First-principles data

Crystal & System & Theory & Remark & q_C (IAO, ground state) [e] \\
\hline
nitrided SiO2 on the polar faces of 4H-SiC & C atom (bonded to 2 H at 1.08 to 1.10 Å and 2 Si at 1.94 to 1.98 Å; bonded to the added H; 0.7 Å into the amorphous SiO2 from the interface at the Si face (0001) of 4H-SiC) at interstitial H (charge +1; 1.6 Å into the amorphous SiO2 from the interface at the Si face (0001) of 4H-SiC) in a stack & HSE & one small model of the interface & -0.79 \\